Computed values

Compound	Symmetry	Case	Method	Result	lab value
Ge2S3Se	Pm	+2% biaxial strain in the (100) plane	mBJ	computed direct band gap 1.188 eV	-
TeO3	Pnna	-	r2SCAN	lattice parameter a 5.141 Å; unit cell dimension b 4.819 Å; length of lattice vector c 8.363 Å; ρ_calc 5.630 g/cm^3; average nearest-neighbour interatomic distance 1.921 Å	TeO3 (R-3c): density = 5.07 g/cm³
zinc-blende AlP	F-43m	-	r2SCAN	mean atomic volume 20.6 A^3/atom	-
BaLaGa4	P6/mmm	-	PBEsol	lowest ω_opt(Γ) (< 0 if imaginary) -44.19 cm⁻¹	-